Computed values

C [Fd-3m], 90° Shockley partial, Burgers vector 1/6⟨112⟩, line along ⟨110⟩, glide plane (111), core structure: glide set, with the double-period reconstruction, dipole array with cores 12 Å apart | HSE06 on r²SCAN geometries (remark: this method missed its lab check) | topmost filled level measured from the top of the bulk valence band, at a bulk gap of 5.29 eV: 0.01 eV | energy of the lowest empty state with respect to the top of the bulk valence band, at a bulk energy gap of 5.29 eV: 4.81 eV